Compound, Symmetry, Method, Remark, E_f [eV atom⁻¹]
GaAgOS, No. 14, DFT (LDA), doubtful: it includes the strain energy of another functional's geometry, -0.99
titanium cobalt iridium arsenide Ti4CoIr3As4, No. 215, SevenNet-l3i5+D3(BJ) (machine-learned potential), -, -0.81